Calculated properties

formula & case & theory & remark & result \\
\hline
the reaction N2O* → NO* + N* on Rh(111) precovered with 3.0 PF3 per nm² & 1.01 nm² cell & optB88-vdW//rev-vdW-DF2 & not checked against measurements & reaction energy (each species adsorbed separately) -1.82 eV \\
AlH$_3$F* → AlH$_3$* + F* on the Al-terminated D0₂₃ ZrAl$_3$(110) surface & - & r2SCAN+rVV10//rev-vdW-DF2 & this method puts whole depositions too far uphill & reaction energy (each species adsorbed separately) -0.26 eV \\
CH$_3$CH$_2$I* → C$_2$H$_5$* + I* on Mo(110) with 5.3 × 10¹⁴ I atoms/cm² present beforehand & supercell area of 1.12 nm² & rev-vdW-DF2 & not checked against measurements; the layer rearranges into a higher form than its reference, and a lower one may exist & reaction energy (each species adsorbed separately) -0.99 eV \\
GaN(0001):OH/H$_2$O (3:1 over the surface Ga atoms) & reaction O-H* + AlMe3 → O-AlMe2* + CH4 (first ligand exchange), 1.05 nm² supercell & HSE06-D3(BJ)//r2SCAN+rVV10 & not checked against measurements; the polar slab has an unscreened field & reaction energy (from the separated reactants to the separated products) -2.85 eV; reaction energy (from the separated reactants to the separated products, at the best site found) -2.97 eV; reaction energy (from the separated reactants to the adsorbed products, before desorption) -3.03 eV; desorption energy of the gaseous product 0.18 eV \\
amorphous Si2N2O with 1.7 NH2, 3.4 OH and 3.4 NH per nm² & reaction NH2* + H2S → SH* + NH3 (surface group's replacement), cell area 1.18 nm² & HSE06-D3(BJ)//r2SCAN+rVV10 & not checked against measurements; its edge-sharing tetrahedra may be unusually reactive; one patch of a glass that a learned potential made & reaction energy (from the separated reactants to the separated products) -0.08 eV \\
Si$_3$H$_8$(ads) → SiH$_3$SiHSiH$_3$(ads) + H(ads) over Cp-precovered (1.9 per nm²) Ni/Si-terminated NiSi(111) & supercell area of 1.54 nm² & r2SCAN+rVV10//rev-vdW-DF2 & not checked against measurements & reaction energy (each species adsorbed separately) -1.57 eV \\
Ti(0001) surface, no adsorbates or surface termination groups & reaction TiCl4 → TiCl3* + Cl* (dissociative adsorption), 1.19 nm² supercell & r2SCAN+rVV10 & not checked against measurements; other bonds change too; r2SCAN+rVV10's magnetism here may be an artefact & reaction energy (from the separated reactants to the product) -5.59 eV \\
wurtzite ZnO(0001) with a bridging hydroxyl coverage of 5.6 OH/nm² & reaction O-H* + Sn(tBu)(NMe2)3 → O-Sn(tBu)(NMe2)2* + HNMe2 (first ligand exchange), 1.08 nm² supercell & rev-vdW-DF2//r2SCAN+rVV10 & not checked against measurements; the polar slab has an unscreened field & reaction energy (from the separated reactants to the separated products, at the best site found) -1.91 eV \\
the reaction Co(tmeda)Cl2* → Co(CH3N(CH2)CH2CH2N(CH3)CH3)Cl2* + H* on Si-terminated CoSi2(111) & tmeda: tetramethylethylenediamine & optB88-vdW//rev-vdW-DF2 & this method puts whole depositions too far uphill & reaction energy (each species adsorbed separately) 0.20 eV \\
In$_{0.5}$Ga$_{0.5}$As (110) surface, otherwise clean & reaction H* + H* → H2(g) (recombinative desorption) at two bonded surface atoms (Ga-H and As-H), 1.46 nm² supercell & RPBE//r2SCAN+rVV10 & not checked against measurements; one random arrangement of the alloy & reaction energy (to the separated products) -0.25 eV; reaction energy (to the adsorbed products, before desorption) -0.20 eV; desorption energy of the gaseous product -0.05 eV \\
AlI$_2$* + CuCl* -> AlClI$_2$* + Cu* on Al/Cu-terminated θ CuAl$_2$ (101) & - & optB88-vdW//rev-vdW-DF2 & this method puts whole depositions too far uphill & reaction energy (each species adsorbed separately) -0.28 eV \\
reaction Al(CH3CH(CH2)CH3)(hfac)* → Al(CH3CH(CH2)CH3)* + hfac* on Al/Cu-terminated η2-CuAl(001) (axes b < c < a) & hfac: hexafluoroacetylacetonate & RPBE//rev-vdW-DF2 & this method puts whole depositions too far uphill & reaction energy (each species adsorbed separately) 0.83 eV \\